Q: What does MACE-MPA-0 (machine-learned potential) give for IrRh2Al4 [#65]?
A: The formation enthalpy is -0.92 eV/atom.

Task: estimate the SevenNet-l3i5 (machine-learned potential) result for BaGe7As6P6 [#2].
Answer: formation enthalpy -0.15 eV/atom

Q: What does r2SCAN give for SrIrSi [#198]?
A: The formation enthalpy is -0.79 eV/atom.

Q: What does PET-OMat-S (machine-learned potential) give for ordered Mg0.75Hg0.25Se [#215]?
A: The formation enthalpy is -0.98 eV/atom.

Task: estimate the SCAN+rVV10 result for Ta3WMo8 [#71] (remark: doubtful: it includes the strain energy of another functional's geometry).
Answer: formation enthalpy -0.14 eV/atom

Q: What does TM give for Ti2AgAu3Ga2 [#99] (remark: doubtful: it includes the strain energy of another functional's geometry)?
A: The formation enthalpy is -0.22 eV/atom.

Q: What does MS1 give for TaAu2Cu [#123] (remark: doubtful: it includes the strain energy of another functional's geometry)?
A: The formation enthalpy is -0.13 eV/atom.

Q: What does r2SCAN give for BaNi2Si [Pmmn]?
A: The formation enthalpy is -0.47 eV/atom.

Task: estimate the r2SCAN result for Li2ScInTe4 [#43].
Answer: formation enthalpy -0.99 eV/atom

Q: What does PET-MAD-S 1.6 (machine-learned potential) give for BaY4In5 [#123]?
A: The formation enthalpy is -0.61 eV/atom.

Task: estimate the LDA result for Tl2Cu2HfSe4 [#12] (remark: doubtful: it includes the strain energy of another functional's geometry).
Answer: formation enthalpy -0.59 eV/atom

Q: What does r2SCAN give for Lu2Pt10AsP [#139]?
A: The formation enthalpy is -0.86 eV/atom.

Task: estimate the r2SCAN+rVV10 result for Co2Ni3 [#166] (remark: doubtful: it includes the strain energy of another functional's geometry).
Answer: formation enthalpy 0.00 eV/atom

Task: estimate the PBEsol result for Ba2Sb2O7 [#63].
Answer: formation enthalpy -2.09 eV/atom

Task: estimate the LDA result for W2Pt3Pd [#25] (remark: doubtful: it includes the strain energy of another functional's geometry).
Answer: formation enthalpy -0.32 eV/atom

Q: What does MACE-MPA-0 (machine-learned potential) give for CsAcSSe [#160]?
A: The formation enthalpy is -1.82 eV/atom.

Task: estimate the r2SCAN result for TaP [#109].
Answer: formation enthalpy -1.02 eV/atom

Q: What does PBEsol give for Pb2SiO4 [#62]?
A: The formation enthalpy is -1.91 eV/atom.
Experimentally, Pb2SiO4 (phase not stated) has a formation enthalpy of -1363.1 kJ/mol (298 K).

Q: What does HSE06 give for Ca3Sn2O7 [#36]?
A: The formation enthalpy is -2.45 eV/atom.

Task: estimate the rev-vdW-DF2 result for Ru3Ge [#194].
Answer: formation enthalpy 0.19 eV/atom

Q: What does BEEF-vdW give for Ca2GeO4 [#70]?
A: The formation enthalpy is -2.64 eV/atom.

Task: estimate the PET-OMat-S (machine-learned potential) result for TiMo2NbTe3Se5 [#6] (remark: doubtful: it includes the strain energy of another functional's geometry).
Answer: formation enthalpy -0.62 eV/atom

Q: What does HSE06 give for MgZrTiO5 [#36]?
A: The formation enthalpy is -3.25 eV/atom.

Task: estimate the r2SCAN result for Hf4AlC3 [P63/mmc].
Answer: formation enthalpy -0.99 eV/atom

Task: estimate the LDA result for Hf4Mn2Ir4NiPtAl4 [I-42m] (remark: doubtful: it includes the strain energy of another functional's geometry).
Answer: formation enthalpy -0.81 eV/atom

Task: estimate the PBEsol result for Cd2HgMg2S4Se [Imm2].
Answer: formation enthalpy -0.77 eV/atom

Task: estimate the HSE06 result for BaCo2N2 [I4/mcm] (remark: doubtful: it includes the strain energy of another functional's geometry).
Answer: formation enthalpy -0.02 eV/atom

Q: What does r2SCAN+rVV10 give for MnAsSe2S2 [#2]?
A: The formation enthalpy is -0.41 eV/atom.

Q: What does LDA give for Pt2NiPdS8 [#2] (remark: doubtful: it includes the strain energy of another functional's geometry)?
A: The formation enthalpy is -0.46 eV/atom.

Task: estimate the r2SCAN result for ScPtGaAl [#36].
Answer: formation enthalpy -1.02 eV/atom

Q: What does PBEsol give for MgBeZn2Te4 [#6]?
A: The formation enthalpy is -0.46 eV/atom.

Q: What does WC give for Rh2AsBi [#14] (remark: doubtful: it includes the strain energy of another functional's geometry)?
A: The formation enthalpy is -0.34 eV/atom.